{"compound": "Ag₃Ca₂La", "space_group": "P4/mmm", "system": "constrained to the Ca₂Mg₃La lattice", "method": "r2SCAN", "calculated energy band gap [eV]": 0.00}
{"compound": "BaBiRb", "space_group": "P4/nmm", "method": "HSE06", "calculated energy band gap [eV]": 1.03}
{"compound": "stannite CuInS₄Zn₂", "space_group": "I4̄2m", "method": "MN15", "calculated energy band gap [eV]": 3.61}
{"compound": "AgN₂P", "space_group": "I4̄2d", "method": "r2SCAN+rVV10", "calculated energy band gap [eV]": 2.36}
{"compound": "Be₂Cd₂HgS₆Zn", "space_group": "Cm", "system": "shear strain of +2.25% between the [100] and [010] directions", "method": "r2SCAN", "calculated energy band gap [eV]": 1.75}
{"compound": "Rb2Li2ThO4", "space_group": "C2/m", "method": "HSE06", "calculated energy band gap [eV]": 5.12}
{"compound": "LiRbTe", "space_group": "F4̄3m", "method": "HSE06", "calculated energy band gap [eV]": 2.86}
{"compound": "Au₂Cl₂CsF₄Rb", "space_group": "Cm", "method": "r2SCAN", "calculated energy band gap [eV]": 1.52}
{"compound": "AsBi₂Ca₄SbZn₂", "space_group": "Cm", "method": "evGW0@r2SCAN", "calculated energy band gap [eV]": 0.89}
{"compound": "AgAu", "space_group": "I4₁/amd", "method": "PBEsol+D3(BJ)", "calculated energy band gap [eV]": 0.00}
{"compound": "CdMgS₃Zn", "space_group": "P1", "method": "DD-r2SCANH", "calculated energy band gap [eV]": 4.01}
{"compound": "MgZnSSe", "space_group": "Pmm2", "system": "at 2 GPa", "method": "TASK", "calculated energy band gap [eV]": 3.90}
{"compound": "La3AuGa2", "space_group": "P4/mmm", "method": "HISS", "calculated energy band gap [eV]": 0.00}
{"compound": "LiO₂Ta", "space_group": "P6₃/mmc", "method": "WC", "calculated energy band gap [eV]": 1.93}
{"compound": "CoFeSi₂Sn₂", "space_group": "C2", "method": "HSE06", "calculated energy band gap [eV]": 0.00}
{"compound": "CsHgBrI2", "space_group": "P21/m", "method": "LAK", "calculated energy band gap [eV]": 2.55}
{"compound": "Mg₃O₄Zn", "space_group": "Pm3̄m", "system": "-3% [111] uniaxial strain", "method": "LDA", "calculated energy band gap [eV]": 2.36}
{"compound": "MoS₆SnW", "space_group": "Cm", "method": "DD-PBE0", "calculated energy band gap [eV]": 0.70}
{"compound": "Ga₅Hf₂Zn", "space_group": "Cmmm", "method": "HSE06", "calculated energy band gap [eV]": 0.00}
{"compound": "As₃B₇P₂Sb₂", "space_group": "R3m", "method": "GW (G0W0 from r2SCAN)", "calculated energy band gap [eV]": 0.97}
{"compound": "GeMg₂P₄Si", "space_group": "I4̄", "method": "GW (G0W0 from HSE06)", "calculated energy band gap [eV]": 2.41}
{"compound": "Ag₂BeS₄Ti", "space_group": "I4̄2m", "system": "-1% [100] uniaxial strain", "method": "r2SCAN", "calculated energy band gap [eV]": 1.14}
{"compound": "HfO₄Sn", "space_group": "Pmmm", "method": "mBEEF", "calculated energy band gap [eV]": 2.72}
{"compound": "Ru₂Y₂Zn", "space_group": "Immm", "system": "shear strain of +1.2% between the [010] and [100] directions", "method": "HSE06", "calculated energy band gap [eV]": 0.00}